BEEF-vdW on rev-vdW-DF2 geometries gives an ordered monolayer of the carboxylic acid C13H23F3O2 (R-COOH → RCOO* + ½ H2, R = 12,12,12-trifluorododecyl) on (0001) face of bare cobalt (molecular coverage 3.17 nm⁻², 1 per periodic cell) (remark: this kind of calculation missed its lab check; such changes were mostly too negative) a coating-induced work function change of -0.44 eV.

r2SCAN on HSE06 geometries predicts that a complex of substitutional S and the F interstitial in c-Si (charge 0, spin 1/2, about Cs symmetry, nucleus: Si with 4 Si at 2.36 to 2.37 Å, 5.88 Å from the atom with the most spin, mean of 3 alike) (remark: probably depends on the cell's size; sensitive to the k-mesh) has an integrated spin magnetization in the atom's Voronoi volume of 0.007 electrons.

r2SCAN meta-GGA predicts that anatase TiO₂ (I41/amd) with a 3.12% Sb fraction on the Ti sublattice (9.1×10²⁰ cm⁻³) (periodic dopants in the neutral charge state, lattice vectors of the r2SCAN-relaxed undoped host, spin-orbit effects omitted) (remark: the same calculation in HSE06 missed its lab check) has a theoretical host band gap change from the same number of free electrons alone (jellium countercharge, no dopant atoms) of 0.042 eV, an electron effective mass from the plasma frequency (undoped host in jellium, same n) of 0.880 m0 and an unscreened free-carrier plasma energy of the undoped crystal with as many electrons and a uniform neutralising background of 1.20 eV.

r2SCAN-D4/SMD//B3LYP-D4 gives the aqueous SiF₃-N(CH₃)SiH₃ + HF + H₃O⁺ reaction (Si–N cleavage, SiCN cluster model) (associative mechanism, 3 additional explicit waters, preformed etchant complex at 1 mol/L) (remark: this method missed its lab check; rough, as its top isn't a saddle; ωB97M-V's Si-N barriers are far below those from measured etch rates) a Gibbs free energy barrier at 25 °C (largest rise from the reactants or any preceding minimum, including off-path minima) of 50.7 kJ mol⁻¹ and a log10(k_Eyring/s⁻¹) per bond at 25 °C with 1 mol/L pre-associated etchant of 3.9.

r2SCAN ΔSCF on r2SCAN+rVV10 geometries gives an O atom (in C4H10O3P; bonded to H and P; donating an H bond to O) of reacted BuPO3H2 (split into C4H10O3P (on Hf) and H (on O)) on a-HfO₂ functionalized with OH at 6.7 groups/nm² (areal coverage of 0.42 per square nanometer) (remark: its lab check passed, but had no case like this; one small patch, and a learned potential made the glass; other products may be lower) an EB(O 1s) (adsorbate-free surface E_vac = 0, calibrated to one experimental line) of 536.97 eV, a XPS chemical shift of O 1s from the substrate component of 2.62 eV, an initial-state contribution to the O 1s core-level shift relative to the substrate peak of 0.93 eV and a final-state contribution to the O 1s core-level shift relative to the substrate peak of 1.69 eV.

r2SCAN with HSE06 band edges gives Pt on Zr's site in Pb2ZrTiO6 in R3m (remark: spin-orbit coupling matters here, and is left out; less sure for a partly filled d or f shell; may be too deep; a charge may not be stable; the host's gap is unsure) an ε(+2/+3) − Ev of 0.43 eV and an Ec − ε(+2/+3) of 3.45 eV.

HSE06 on r2SCAN geometries gives Mg on In's site at the In core of the 30° Shockley partial in cubic InP in F4̄3m (Burgers vector 1/6⟨112⟩, line along ⟨110⟩, glide plane (111), core structure: glide set, with its core atoms paired along the line, one defect per 16.7 Å of line) (remark: the same calculation in r2SCAN missed its lab check in Si; includes the potential of a charged line, which depends on the cell) a defect–dislocation binding energy (>0 attractive), Fermi level 65% up the band gap, core charge +1, bulk charge -1 of 0.58 eV and a binding energy to the dislocation in charge state -1 (positive = attractive) of 0.04 eV.

HSE06 hybrid DFT gives Tc substituting for Zn in zincite (ZnO) (charge +2, spin 1/2, about Cs symmetry, nucleus: Tc with 5 O at 1.84 to 2.15 Å, part of the defect and with the most spin) (remark: not checked against measurements; the ground state is unsure; the sign means little, as η is near 1) a quadrupole coupling constant CQ of ⁹⁹Tc of 70.5 MHz and an EFG asymmetry parameter η of 0.95.